DFT results

- Pb3UO6 (lead uranium oxide) in #62: r2SCAN (remark: without LO-TO splitting) highest phonon wavenumber at q = 0 (without LO–TO splitting) 728 1/cm
- CuLi3Br3Cl in #156: r2SCAN, at 0 K, by one route spontaneous polarization 27.3 μC/cm²
- Tl2Te2Se in #62: r2SCAN ρ 7.27 g/cc, decomposition energy ΔEd (compound minus competing phases) 25 meV atom⁻¹, cohesive energy 2.49 eV per atom
- Ac3PdPt2Sn3 intermetallic in #189: r2SCAN theoretical E_gap 0.0 eV
- scheelite-type lead molybdate: r2SCAN, of the electrons alone, at long wavelengths refractive index n 2.220, n_max − n_min 0.089 [lab value: refractive index 2.38 (scheelite type, single crystal, at 633 nm), size of the birefringence 0.122 (wulfenite, at 589 nm)]
- SrPtSi3 (strontium platinum silicide) in #107: anisotropic Eliashberg theory in PBEsol anisotropic Eliashberg Tc 0.8 K
- zinc-blende CuCl in F-43m: r2SCAN+rVV10 formation enthalpy -0.6 eV per atom [lab value: formation enthalpy -134.7 kJ/mol (zincblende, 298 K)]
- BaMg2Se3 (barium magnesium selenide) in #36: PBEsol average volume per atom 31 Å^3/atom
- Tc4O11F6 in #2: r2SCAN+rVV10 ρ 4.03 g/cc, decomposition energy ΔEd (compound minus competing phases) 13 meV atom⁻¹, cohesive energy 4.70 eV per atom
- KTlSe in P4/nmm: HSE06 theoretical minimum vertical gap between the valence and conduction bands 2.28 eV, ρ 5.14 g/cc, decomposition energy ΔEd (compound minus competing phases) 76 meV atom⁻¹
- LiZrRuGe (lithium zirconium ruthenium germanide) in #216: r2SCAN magnetic moment 0.0 μB/atom
- CdO in Fm-3m: HSE06 theoretical minimum vertical gap between the valence and conduction bands 2.27 eV [lab value: smallest direct gap 2.3 eV (approximate)]
- LuSnGe (lutetium tin germanide) in #63: r2SCAN magnetic moment 0.0 μB/atom
- LuGeF7 in #4: r2SCAN electronic contribution to the dielectric constant 2.23, lowest optical phonon frequency at Γ 71 1/cm, max. Gamma-point phonon frequency (incl. LO/TO splitting) 695 1/cm
- HgCl2 in Pnma: r2SCAN formation enthalpy -0.8 eV per atom [lab value: formation enthalpy -224.3 kJ/mol (298.15 K)]
- CaCd2In intermetallic in #123, wavelength: 633, thickness: 10: PBEsol minimum plasma frequency over polarization directions 6.94 eV, optical reflectance for 633 nm light 82 %, LSPR quality factor −ε′/ε″ (λ = 633 nm) 1.84, CIELAB L* 92, CIELAB a* 0.00, color coordinate b* 3
- MnPtAs4 (manganese platinum arsenide) in #10: r2SCAN largest site-resolved magnetic moment 3.20 Bohr magnetons, saturation magnetisation μ_0M_s 0.00 T, magnitude of the spin polarization at the Fermi level 0.0 %, energy advantage of parallel spin alignment over the best alternative arrangement -57.3 meV per magnetic atom
- RbMn2AuAs2 (rubidium manganese gold arsenide) in #139: r2SCAN+rVV10, averaged at 300 K avg. mh* 0.55 m_0
- Li4Y3S5 in R-3m: r2SCAN+rVV10 magnetic moment 0.0 μB/atom
- LaFeN2 (lanthanum iron nitride) in #122: r2SCAN formation enthalpy -0.8 eV per atom
- Nb2BeGe2 in P4/mbm: r2SCAN formation enthalpy -0.1 eV per atom
- Rb3LuP2 (rubidium lutetium phosphide) in #72: r2SCAN+rVV10 average volume per atom 36 Å^3/atom
- CaCuP in P63/mmc: PBE0 average volume per atom 19 Å^3/atom
- Th2N2S in P-3m1: HSE06 theoretical E_gap 2.4 eV